Task: estimate the DFT (r2SCAN) result for SnCo$_{3}$MnV (space group C2/m) (remark: the magnetic order is undecided).
Answer: net magnetization 0.0 μB per atom